First-principles data

With WC, we obtain for Sc2Zr6SO (space group Fm-3m) (remark: doubtful: it includes the strain energy of another functional's geometry) a mixing energy relative to ScZr3O and ScZr3S in the Pm-3m structure of -50.30 meV/atom.